Computed values

| compound | case | functional | remark | result |
|---|---|---|---|---|
| α-quartz SiO<sub>2</sub> (10-10) slab, vicinal silanol coverage 7.6 nm⁻² | etch step (*O)3Si(OH) + HF(g) + NH3(g) → (*O)2SiF(OH) + *OH + NH3(g) (HF breaking the Si-O back bond, with NH3 as the proton's relay), computational cell spanning 1.31 nm² in the surface plane | rev-vdW-DF2//r2SCAN+rVV10 | r2SCAN+rVV10 missed its lab check on barriers; a better way to the gas may need less; a higher saddle may lie on the way; a proton is already shared or passed in the adsorbed state | effective activation energy E<sub>a</sub>,eff (largest rise from any state to any subsequent state, desorption included) 2.29 eV |
| amorphous HfO<sub>2</sub> with 6.7 OH/nm² | reaction O-H* + MoO2Cl2 → O-MoO2Cl* + HCl (first ligand exchange), cell cross-section 1.19 nm² parallel to the surface | RPBE//r2SCAN+rVV10 | r2SCAN+rVV10 missed its lab check on barriers; one patch of a glass that a learned potential made; other bonds change too; the path ends above the lowest product, and the step's own rise may be far lower; the saddle may be that of another motion | E<sub>a</sub>,overall incl. desorption (largest energy increase from any state to a later one) 0.20 eV |
| migration of the N atom deeper into Ru at its (10-11) surface | N overlayer of areal density 4.5 nm⁻² (3 atoms per cell), most weakly held atom penetrating from its optimal site on the surface to its optimal site no more than 2.15 Å beneath it, remainder left adsorbed | r2SCAN+rVV10 on rescaled rev-vdW-DF2 geometries | not checked against measurements | E<sub>a</sub> (overall, without ZPE) 1.82 eV |